Compound	System	Functional	Shortest bond length between an B atom of the adsorbate and an Ru atom of the surface [Å]
BF3 on unpassivated, bare Ru(0001)	molecular adsorption, coverage 0.99 nm⁻²	rev-vdW-DF2	2.67